Computed values

Crystal	Symmetry	Functional	Remark	Result
monoclinic Sr<sub>3</sub>Si<sub>2</sub>As<sub>4</sub>	C2/c, No. 15	r2SCAN+rVV10	-	formation energy -1.0 eV/atom
Sb<sub>2</sub>Te<sub>3</sub>/GaS van der Waals heterostructure	-	r2SCAN+rVV10 with HSE06 band edges	-	barrier height for electrons going from GaS to Sb<sub>2</sub>Te<sub>3</sub> -0.951 eV
Ta<sub>2</sub>Se<sub>3</sub>(10-1)/RuGe(110) junction	-	r2SCAN+rVV10	this method failed a lab check: work of separation	separation work 0.763 J/m2
MnPd(001)/SrNbO<sub>3</sub>(010) junction	-	r2SCAN+rVV10	-	separation work 2.28 J/m2; minimum atom–atom distance between film and substrate 2.05 Å; work function difference (MnPd minus SrNbO<sub>3</sub>) 2.39 eV
Fm-3m Au(100) on Cmce KO(010)	-	r2SCAN+rVV10	this method failed a lab check: work of separation	separation work 0.601 J/m2
MgS0.875Se0.125/Zn0.3125Cd0.6875S0.9375Se0.0625 on GaAs(001)	-	HSE06 + spin-orbit coupling	-	barrier height for electrons going from MgS<sub>0.875</sub>Se<sub>0.125</sub> to Zn<sub>0.3125</sub>Cd<sub>0.6875</sub>S<sub>0.9375</sub>Se<sub>0.0625</sub> -1.15 eV; barrier height for holes going from MgS<sub>0.875</sub>Se<sub>0.125</sub> to Zn<sub>0.3125</sub>Cd<sub>0.6875</sub>S<sub>0.9375</sub>Se<sub>0.0625</sub> -0.824 eV; computed energy gap of MgS<sub>0.875</sub>Se<sub>0.125</sub> 4.23 eV; computed energy gap of Zn<sub>0.3125</sub>Cd<sub>0.6875</sub>S<sub>0.9375</sub>Se<sub>0.0625</sub> 2.26 eV
RbLaSe<sub>2</sub>(10-14)/tetragonal BaTiO<sub>3</sub>(100) junction	-	r2SCAN+rVV10	-	separation work 0.787 J/m2; minimum atom–atom distance between film and substrate 2.42 Å; interface dipole -0.260 eV
alpha-V<sub>2</sub>C	-	DFT-r2SCAN	-	net magnetization 0.0 μ_B/atom
cubic Ag(100) grown on monoclinic PrCuS2(011)	-	r2SCAN+rVV10	-	minimum atom–atom distance between film and substrate 2.51 Å; interface dipole -0.0174 eV
I-42d AgInTe2(110) on R-3m KLuS2(10-11)	-	r2SCAN+rVV10 with HSE06 band edges	-	barrier height for holes going from AgInTe<sub>2</sub> to KLuS<sub>2</sub> 1.30 eV; barrier height for electrons going from KLuS<sub>2</sub> to AgInTe<sub>2</sub> -1.18 eV
NiAl(111)/SrGa<sub>2</sub>Te<sub>4</sub>(010) junction	-	r2SCAN+rVV10	-	minimum atom–atom distance between film and substrate 2.56 Å; interface dipole 1.17 eV
F-43m BeS(111)B on R-3m RbHoO2(0001)	-	r2SCAN+rVV10 with HSE06 band edges	4f levels left out	barrier height for holes going from BeS to RbHoO<sub>2</sub> 1.62 eV; barrier height for electrons going from RbHoO<sub>2</sub> to BeS 0.635 eV
Au(111)/As<sub>2</sub>O<sub>5</sub>(110) junction, coincidence cell 2	-	r2SCAN+rVV10	this method failed a lab check: work of separation	separation work 0.912 J/m2
AuI(001)/PbCl<sub>2</sub>(100) stack	-	r2SCAN+rVV10 with HSE06 band edges	-	barrier height for holes going from AuI to PbCl<sub>2</sub> 3.12 eV; barrier height for electrons going from PbCl<sub>2</sub> to AuI 0.964 eV
ZnSe/Si0.125Ge0.875 on Ge(110)	-	HSE06 + spin-orbit coupling	-	barrier height for holes going from ZnSe to Si<sub>0.125</sub>Ge<sub>0.875</sub> -1.49 eV; computed energy gap of ZnSe 2.32 eV; computed energy gap of Si<sub>0.125</sub>Ge<sub>0.875</sub> 0.767 eV
Mo<sub>3</sub>Te<sub>4</sub>(01-12)/Cu(100) junction, coincidence cell 3	-	r2SCAN+rVV10	-	separation work 0.996 J/m2; minimum atom–atom distance between film and substrate 2.43 Å; work function difference (Mo<sub>3</sub>Te<sub>4</sub> minus Cu) 0.545 eV